Computed values

La2CaN2 [Immm]; r²SCAN; La 5d orbital occupancy per atom 1.7; barycentre of the filled part of the La 5d band referenced to the Fermi energy -2.47 eV; La 4f orbital occupancy per atom 0.2; barycentre of the filled part of the La 4f band referenced to the Fermi energy -2.47 eV; N 2p orbital occupancy per atom 4.1; barycentre of the filled part of the N 2p band referenced to the Fermi energy -2.93 eV
Ti2MnO4 [I41/a]; HSE06; largest unsigned sphere-projected magnetic moment among manganese sites 4.08 Bohr magnetons; largest unsigned sphere-projected magnetic moment among titanium sites 0.67 Bohr magnetons
Sc2Ir5ZnB2 [P4/mbm]; r²SCAN; theoretical band-gap energy (incl. SOC) 0.00 eV
Mg2MoRu [P4mm]; r²SCAN; interband imaginary permittivity ε″ at 0.5 eV 14; interband imaginary permittivity ε″ at 0.75 eV 25; interband imaginary permittivity ε″ at 1 eV 28; interband imaginary permittivity ε″ at 1.25 eV 27; interband imaginary permittivity ε″ at 1.5 eV 36; interband imaginary permittivity ε″ at 2 eV 25
C10H13N5OS [C2]; HSE06; theoretical band gap Eg 3.99 eV
ScPtAl4Ge2 [R-3m]; r²SCAN; ρλ figure of merit along the worst transport axis 65.8 ×10⁻¹⁶ Ω m²
BaPdIn4 [Pmma]; r²SCAN; lightness (L*) 85; a* value -1; colour coordinate b* 0.00; CIELAB chroma C* 1
RuTbSi [Pnma]; r²SCAN; interband imaginary permittivity ε″ at 3 eV 15; interband imaginary permittivity ε″ at 5 eV 9.6
Pt3TaY2Si4 [P-4m2]; r²SCAN; interband imaginary permittivity ε″ at 3 eV 12; interband imaginary permittivity ε″ at 5 eV 9.6
C6H18N16O6 [P-1]; r2SCAN+rVV10 shifted to the HSE06 gap; theoretical absorption onset energy minus bandgap 0.03 eV; E_onset (direct absorption, α = 10/μm) 2.90 eV; 589 nm absorption coefficient due to k-conserving transitions 0.00 per μm; ideal solar cell efficiency for a 0.5 μm thick absorber with direct absorption only 5.8 %
C12H10CoN4O6V2 [P-1]; r2SCAN+rVV10; average electron effective mass 34.00 m_0
Al2ZnCu4Zr [R-3m]; r²SCAN; average volume per atom 14.1 Å³/atom
PdCoGe4 [R-3m]; r²SCAN; main component Vzz of the EFG tensor at Co 0.19 ×10²¹ V/m²; electric field gradient asymmetry η at the cobalt nucleus 0.00; magnitude of the Co quadrupole coupling constant 1.96 MHz; highest-frequency Co NQR line 0.419 MHz; main component Vzz of the EFG tensor at Pd -0.58 ×10²¹ V/m²; electric field gradient asymmetry η at the palladium nucleus 0.00
Ho2BaS4 [Pnma]; r2SCAN+rVV10 shifted to the HSE06 gap; n(0) 2.35; high-frequency relative permittivity 5.50; RI at 589 nm 2.46; optical anisotropy Δn in the long-wavelength limit 0.047; 589 nm birefringence 0.060; E_onset (direct absorption, α = 1/μm) 3.41 eV
Rh3TlCs2F12 [R-3m]; r2SCAN shifted to the HSE06 gap; E_onset (direct absorption, α = 1/μm) 3.06 eV; theoretical absorption onset energy minus bandgap 0.19 eV; E_onset (direct absorption, α = 10/μm) 3.71 eV; 589 nm absorption coefficient due to k-conserving transitions 0.00 per μm; ideal solar cell efficiency for a 0.5 μm thick absorber with direct absorption only 4.1 %
Cr2Sc2Ge2C [I4/mmm]; r²SCAN; NN Cr–C separation 1.99 Å; NN Sc–C separation 2.26 Å; NN Cr–Ge separation 2.70 Å